Formula  System  Theory  Remark  Bader charge of the reacting Hf atom at the transition state [e]  Bader charge of the reacting F atom at the transition state [e]  Bader charge of the reacting Mo atom at the transition state [e]  Bader charge of the reacting Cl atom at the transition state [e]
F-terminated amorphous HfO2 (6.7 F nm⁻²)  reaction MoCl5 → MoCl4* + Cl* at a full inhibitor layer of butanethiol (bound by BuSH + F* → C4H9S* + HF; 4.2 per nm²), less one molecule per cell,, 1.19 nm² supercell  r2SCAN+rVV10  one patch of a glass that a learned potential made; the slab has a lower form  2.63  -0.75  2.04  -0.58